Within DFT (PBE), ZrHf$_2$S$_6$ [C2/m, No. 12] is found to have a hole effective mass m$_h$* harmonically averaged over directions of 0.663 mₑ.